Computed values

crystal, symmetry, system, method, remark, result
Y2AlInN4, Cmmm, -, GGA-PBEsol, -, m_h* (harmonic average over directions) 0.441 m_0
anti-La2O3-type Mg3N2, -, "under biaxial strain of +3% in the (11-20) plane, other dimensions fixed", optB88-vdW, -, m_h* (harmonic average over directions) 0.330 m_0
AgAlSiS4, C2, -, rSCAN, -, m_h* (harmonic average over directions) 1.149 m_0
CaBi2ZrO6, R3, -, MVS, -, m_h* (harmonic average over directions) 2.871 m_0; optical transition energy (median) 7.013 eV
CaAgTeBr, R-3m, at the lattice parameters of CaAgTeI, rMS-RPBEl, -, m_h* (harmonic average over directions) 0.581 m_0
Pb3In2O5Se, P4/mmm, on the lattice of Ba3In2O5Se, r²SCAN, -, m_h* (harmonic average over directions) 0.458 m_0
InAl2GaP3Sb, Ima2, -, GGA-PBEsol, -, m_h* (harmonic average over directions) 0.215 m_0; energy relative to the ordered Pm structure -5.217 meV atom⁻¹
NaCu2VS4, P-42m, on the lattice of NaCu2VSe4, GGA-PBEsol, doubtful, m_h* (harmonic average over directions) 0.827 m_0
Al3GaO4, C2, "under biaxial strain of +2% in the (001) plane, other dimensions fixed", MS2, -, m_h* (harmonic average over directions) 1.246 m_0
C22H14N2O2S, C2/c, biaxially strained by +0.8% in the (100) plane, r²SCAN+D3(BJ), doubtful, m_h* (harmonic average over directions) 7.093 m_0
Ca2Al3GaTe8, C2, -, GGA-PBEsol, doubtful: it relaxed to a cell whose proportions differ from the given one's by over 8%, m_h* (harmonic average over directions) 1.091 m_0
C5H4F2OS2, C2/c, -, rVV10, doubtful, m_h* (harmonic average over directions) 3.266 m_0
RbYIn2Cl6, R3, -, GGA-PBEsol, -, m_h* (harmonic average over directions) 1.758 m_0
LiIn2AsS2, I-4m2, -, r²SCAN, -, m_h* (harmonic average over directions) 0.341 m_0
C10H6Cl2N2S2, P-1, -, HSE06+D3, doubtful, m_h* (harmonic average over directions) 6.944 m_0
AgRa2ReO6, Fm-3m, -, MS-PBEl, doubtful, m_h* (harmonic average over directions) 0.679 m_0
spinel ZnGa2O4, Fd-3m, "under uniaxial strain of +1.6% in the [001] direction, other dimensions fixed", LDA, doubtful, m_h* (harmonic average over directions) 1.624 m_0
InGa3PSb3, Amm2, -, TASK, -, m_h* (harmonic average over directions) 0.107 m_0
SrCu2Se2, C2/c, -, GGA-PBEsol, doubtful, m_h* (harmonic average over directions) 0.409 m_0
RbPH, P1, at the lattice parameters of CsPH, GGA-PBEsol, doubtful, m_h* (harmonic average over directions) 2.870 m_0
AgHgSI, Pmma, biaxially strained by +2.4% in the (001) plane, WC, doubtful, m_h* (harmonic average over directions) 1.284 m_0
SrPtS2O, Cmcm, -, r²SCAN, -, m_h* (harmonic average over directions) 2.015 m_0
Ge6SnSi3C6, Pm, -, r²SCAN, -, m_h* (harmonic average over directions) 0.412 m_0
GaAlSe2, P-6m2, "-3% biaxial strain in the (0001) plane, other dimensions held", rev-vdW-DF2, -, m_h* (harmonic average over directions) 0.330 m_0; optical transition energy (median) 4.745 eV; E_strain 17.77 meV atom⁻¹; mean in-plane stress σ_∥ (positive = tensile) -3.950 GPa
YGeTaO6, P312, -, LDA, doubtful, m_h* (harmonic average over directions) 2.113 m_0
Mg2PbO4, C2/m, -, WC, doubtful, m_h* (harmonic average over directions) 2.215 m_0
KInBa2Br6, R3, -, GGA-PBEsol, -, m_h* (harmonic average over directions) 4.636 m_0
Be2CuScTe4, I-42m, -, GGA-PBEsol, -, m_h* (harmonic average over directions) 0.667 m_0; VRH shear modulus G 16.31 GPa; E_VRH 44.48 GPa; elastic modulus C11 66.11 GPa; elastic modulus C12 41.55 GPa
cubic PbZrO3, Pm-3m, -, LDA, doubtful, m_h* (harmonic average over directions) 1.536 m_0
C6H12N2O8, P-1, -, HISS, doubtful, m_h* (harmonic average over directions) 3.960 m_0
C2N2O6S2, C2/c, under an applied pressure of 6 GPa, HSE06+D3(BJ), doubtful, m_h* (harmonic average over directions) 4.957 m_0
BaAl2HfO6, R-3, -, mBEEF, doubtful, m_h* (harmonic average over directions) 2.074 m_0